Computed values

- amorphous In-Ga-Zn oxide (In:Ga:Zn = 2:3:1), O atom (bonded to 3 In and 1 Ga at 1.91 to 2.44 Å), defect-free, quenched sample 8: LAK on r²SCAN geometries (remark: such values missed their lab check; a learned potential made the glass) quadrupole coupling C_Q of ¹⁷O 2.96 MHz
- Al<sub>3</sub>YN<sub>4</sub> [Cm], Pt substituting for Al, alloy with ordered site occupancy, 2a crystallographic site with 4 adjacent nitrogen atoms, 1.95 Å away on average: HSE06 distance from the Pt atom to its nearest neighbour, N (charge -3) 2.07 Å, displacement of the Pt atom from the lattice site (charge -3) 0.85 Å
- COOH adsorbed on PF<sub>3</sub>-precovered Mo(110) with 3.6 PF<sub>3</sub> per nm², cell cross-section 1.12 nm^2: r²SCAN+rVV10//rev-vdW-DF2 (remark: the same calculation in rev-vdW-DF2 missed its lab check on clean surfaces) formation energy (against H2O(g), CH4(g) and H2(g)) 0.55 eV, change in adsorption energy from the clean surface (positive if weaker) -0.05 eV
- Hf(NH<sub>3</sub>)Cl<sub>3</sub>* dissociation to Hf(NH<sub>2</sub>)Cl<sub>3</sub>* + H* on the HfN(100) surface exposing both Hf and N: r²SCAN+rVV10//rev-vdW-DF2 (remark: this method puts whole depositions too far uphill) reaction energy (each species adsorbed separately) -1.96 eV
- gaseous Ni(vtms)(CO)3, name: tricarbonyl(vinyltrimethylsilane)nickel: binary-encounter-Bethe (BEB) theory on G0W0 levels//ωB97X-D3(BJ) (remark: not checked against measurements) total electron-impact ionization cross section at 50 eV 28.1 Å², total electron-impact ionization cross section at 70 eV 30.5 Å², total electron-impact ionization cross section at 100 eV 30.5 Å², total electron-impact ionization cross section at 200 eV 25.6 Å², total electron-impact ionization cross section at 500 eV 15.9 Å², total electron-impact ionization cross section at 1000 eV 9.86 Å²
- H-passivated Ge(001)-(2×1), reaction CH3(g) + H* → CH4(g) (abstraction by a radical) at a surface Sn atom next to Ge, periodic surface cell, 2.56 nm²: rev-vdW-DF2//r²SCAN+rVV10 (remark: r2SCAN+rVV10 missed its lab check on barriers; no saddle was found; the barrier from the intact adsorbed state is unknown) overall barrier (largest rise from any state to a later one, desorption included) 0.12 eV
- a-SiO<sub>2</sub> with OH:Si = 1:6 (Si<sub>36</sub>O<sub>75</sub>H<sub>6</sub> cell), reaction Si-O + H2S → Si-SH + H-O of one molecule with one Si-O bond, single typical site: bond length 1.59 Å, Si under attack with 4 O neighbors, departing O with 2 Si neighbors and a bond angle of 172°: r²SCAN+rVV10 (remark: the glass is a bond-switching model; the attacked bond doesn't fully break) zero-point correction to the transition-state energy (relative to the free gas and the empty glass) 0.10 eV, zero-point correction to the reaction energy (from the free gas and the empty glass) 0.16 eV
- monoclinic HfO<sub>2</sub> [P2<sub>1</sub>/c], W–Sc defect pair (W<sub>Hf</sub>–Sc<sub>Hf</sub>), charge +1, atom: W with 7 O at 1.86 to 2.21 Å, part of the defect: PBEsol ΔSCF on r²SCAN geometries (remark: such values missed their lab check, which had only other elements) core-level W 4f binding-energy shift (relative to W on Hf's site at charge +2) -0.27 eV
- gaseous AlH(SMe), name: hydrido(methanethiolato)aluminium: binary-encounter-Bethe (BEB) theory on G0W0 levels//ωB97X-D3(BJ) (remark: not checked against measurements) total electron-impact ionization cross section at 70 eV 11.3 Å², total electron-impact ionization cross section at 100 eV 10.4 Å², total electron-impact ionization cross section at 200 eV 7.66 Å², total electron-impact ionization cross section at 500 eV 4.24 Å², total electron-impact ionization cross section at 1000 eV 2.51 Å²
- CoSi [P213], free-standing 3.07 nm thick (100) film, 56 atomic layers, both faces Co/Si-terminated and cut 1.32 Å above the next Co/Si layer, 300 K, current along the less conductive in-plane <100> axis: PBEsol on rescaled r²SCAN geometries (remark: not checked against measurements; functionals differ widely on its moments) ballistic conductance per width 5.35 G₀/nm, ballistic conductance per cross-sectional area 0.135 ×10¹⁵ S/m², ratio to the bulk's ballistic conductance per area 1.78, ratio to the bulk's conductivity (at the same constant relaxation time) 1.37, share of the ballistic conductance in the majority spin channel 45 %
- transition state for diffusion of F into the Mo/Si-terminated tetragonal MoSi2(110) surface, the most weakly bound atom of an adsorbed layer of 5.6 F atoms/nm² (3 per cell), with the others left on the surface, between its most stable site on the surface and that 2.15 to 4.3 Å deep: rev-vdW-DF2 (remark: the saddle leads to a state with a displaced host atom) largest displacement of a host atom (in the cell, from all its F atoms together) 1.76 Å, strain energy of the host lattice (in the cell, from all its F atoms together) 3.64 eV
- clean α-quartz SiO<sub>2</sub>(0001), its surface capped by siloxane (Si-O-Si) bridges, band of the antisymmetric C-H stretch of CH3 bonded to N (the higher in wavenumber of 2 such; one mode per cell) at the reacting site after the step SiMe3(NMe2) → SiMe3* + NMe2*, supercell cross-section 1.4 nm²: PBEsol (remark: not checked against measurements; the product may have lower forms; rough, from few k-points) infrared intensity (per cell, summed over both in-plane directions) 4.8 km/mol